Computed values

1. fcc Ir Σ7(321)[-111] symmetric tilt GB with Ru solute, GB solute coverage = 1.21 atoms nm⁻²: r²SCAN (remark: this method missed its lab check; the solute's site lies off the boundary plane) segregation energy at the most favorable segregation site, referenced to the lowest-energy bulk Ir site (negative means segregation is favorable) -0.03 eV
2. diffusion of O along the Ir(111)–β-Si3N4(0001) coincidence boundary, lattices matched 25:3 by surface cells, in-plane rotation 30°, Si3N4 lattice strained to fit by 3.2% and 3.2%: r²SCAN (remark: this method missed its lab check; an idealized interface; metastable, as the host can rebuild around the defect; some host atoms leave their sites in the lowest form) segregation energy referenced to the solute's lowest-energy site in bulk Ir (negative values favor segregation) -3.92 eV